At the GGA-PBEsol level, La substituting for Y (next to 2 As and 4 Se) in Y4AsSe3 (space group Pm-3m) (1 in 16) shows a substitutional energy of -0.03 eV.
At the r²SCAN level, Au substituting for Cd in α-Cs2CdI4 (space group P21/m) (1 in 4) shows a substitutional energy of 2.72 eV.
At the r²SCAN level, Cr_Nb (5-fold site) in gamma-Nb4N3 (space group I4/mmm) (sublattice concentration 1/20) shows a substitutional energy of 1.16 eV.
At the HSE level, F_O (next to 1 Co and 1 Mn) in tetragonal Sr2LaCoMnO7 (space group I4mm) (sublattice concentration 1/28) (remark: doubtful: it includes the strain energy of another functional's geometry) shows a substitutional energy of -2.54 eV.
According to r²SCAN, I_Se in cubic ordered Mg0.25Hg0.75Se (space group P-43m) (sublattice concentration 1/16) has a substitutional energy of 0.31 eV.
According to r²SCAN, Bi_Zr in tetragonal Hf3Zr2CN4 (space group I4/mmm) (sublattice concentration 1/10) has a substitutional energy of 7.61 eV.
According to GGA-PBEsol, P_Se in hexagonal ordered ZnS0.75Se0.25 (space group P6_3mc) (sublattice concentration 1/6) has a substitutional energy of 1.73 eV.
At the r²SCAN level, Cu substituting for Ir (site 1 of 4) in Sc2HfIr9 (space group P4/mmm) (1 in 18) shows a substitutional energy of 0.66 eV.